DFT results

formula & symmetry & measured & functional & modulus of elasticity in shear [GPa] & Young modulus [GPa] \\
\hline
tetragonal AsCu$_3$Se$_4$ & I$\bar{4}$2m & shear modulus = 25.2 GPa (298 K, ultrasound), Young's modulus = 70 GPa (298 K) & r2SCAN & 26 & 70 \\
trigonal Ag$_2$Se$_2$Sr & P$\bar{3}$m1 & - & r2SCAN & 18 & 49 \\
monoclinic MnNa$_2$O$_4$Si & Pc & - & r2SCAN+U & 30 & 80 \\
monoclinic Fe$_2$LiN$_3$Sr$_2$ & C2/c & - & r2SCAN & 44 & 111 \\
orthorhombic AlCu$_3$Ti & Cmcm & - & r2SCAN & 63 & 167 \\
tetragonal GaZn$_2$Zr & P4/mmm & - & r2SCAN & 75 & 183 \\
Y6Pd2Zn & Immm & - & PBEsol & 23 & 62 \\
Li2MgHg & F-43m & - & r2SCAN & 19 & 48 \\
GdTe3 & Cmcm & - & r2SCAN+rVV10 & 25 & 64 \\
orthorhombic Ag$_2$CuSr$_3$ & Pnma & - & r2SCAN+rVV10 & 15 & 38 \\
zeta-C$_3$Ta$_4$ & - & - & r2SCAN & 189 & 469 \\
orthorhombic BCoTa & Pmmn & - & r2SCAN+rVV10 & 185 & 457 \\
monoclinic AsSe$_2$ & C2 & - & r2SCAN & 6 & 16 \\
rhombohedral Ga$_2$N$_3$Ti$_5$ & R$\bar{3}$m & - & r2SCAN & 123 & 301 \\
wurtz-kesterite Li$_2$Se$_4$SnZn & - & - & r2SCAN & 16 & 42 \\
MnO2 & Fd-3m & - & r2SCAN & 74 & 183 \\
tetragonal AlGa$_4$Ir & I4/mcm & - & r2SCAN & 39 & 104 \\
Ba2Ni2Ga & R-3m & - & r2SCAN+rVV10 & 10 & 26 \\
hexagonal B$_2$LaPt$_6$ & P6/mmm & - & r2SCAN & 49 & 135 \\
monoclinic BiFeO$_6$SrTi & P2$_1$ & - & r2SCAN+U & 66 & 168 \\
tetragonal As$_2$Cd & I4$_1$22 & - & r2SCAN & 22 & 56 \\
Sm2GaTe & R-3m & - & r2SCAN & 29 & 75 \\
hexagonal GdHg$_5$ & P$\bar{6}$2m & - & r2SCAN & 10 & 27 \\
hexagonal C$_2$GaHf$_3$ & P6$_3$/mmc & - & PBEsol & 127 & 305 \\